r2SCAN run on ThP2 (space group Pnma) finished: G-modulus = 58.7 GPa, Young's modulus = 148 GPa, Poisson's ratio (μ) = 0.26, density ρ = 7.39 g/cm³, bulk modulus (K) = 103 GPa, universal anisotropy index A^U = 0.33
r2SCAN+rVV10 run on tetragonal Sr₁₁Sb₁₀ (space group I4/mmm, No. 139) finished: bulk modulus (K) = 37.4 GPa